DFT results

HSE06 hybrid DFT gives YFeCd₅ in P4/mmm, No. 123 (remark: not the ground state) an average volume per atom of 23.2 Å³ per atom.
rev-vdW-DF2 gives HRhS₂ in Pmn2₁, No. 31 an average volume per atom of 15.9 Å³ per atom.
BEEF-vdW predicts that CoMoSe₄ in P2/c, No. 13 has an average volume per atom of 19.2 Å³ per atom.
DFT (PBEsol) gives inverse spinel Mg₂TiO₄ in Imma, No. 74 (under biaxial strain of +1.5% in the (010) plane) an average volume per atom of 10.9 Å³ per atom.
PET-OMat-S (machine-learned potential) predicts that WNi in Pmma, No. 51 has an average volume per atom of 13.3 Å³ per atom.
r2SCAN meta-GGA gives TiNi3Al5 in Imm2 an average volume per atom of 15.2 Å³ per atom.
DFT (PBEsol) gives Ag₂CdSiS₃Te in Pm, No. 6 an average volume per atom of 23.6 Å³ per atom.
PET-OMat-S (machine-learned potential) predicts that MnCo4Al5 in P4/mmm has an average volume per atom of 11.9 Å³ per atom.
HSE06 hybrid DFT predicts that Ti₃Zr₃VBi₂ in P6̄2m, No. 189 has an average volume per atom of 20.7 Å³ per atom.
HSE06 hybrid DFT gives Sc₅AgSeS₇ in R3m, No. 160 an average volume per atom of 22.5 Å³ per atom.
r2SCAN meta-GGA predicts that Y₄P₃ in R3̄m, No. 166 (pressure: 4 GPa) has an average volume per atom of 23.9 Å³ per atom.
SevenNet-l3i5 (machine-learned potential) gives GeBi₂Se₂Te₂ in R3̄m, No. 166 (remark: doubtful: it relaxed to a cell whose proportions differ from the given one's by over 8%) an average volume per atom of 30.0 Å³ per atom.
MACE-MPA-0 (machine-learned potential) predicts that Zn₃BeN₂O in P4/mmm, No. 123 has an average volume per atom of 10.4 Å³ per atom.
r2SCAN meta-GGA gives FeCdSn₅ in Ama2, No. 40 an average volume per atom of 24.0 Å³ per atom.
SCAN gives InSiP in R3m an average volume per atom of 23.5 Å³ per atom.
MACE-MPA-0 (machine-learned potential) predicts that MgCd₂Zn₄Te₇ in R3m, No. 160 (under biaxial strain of -0.75% in the (0001) plane) has an average volume per atom of 32.1 Å³ per atom.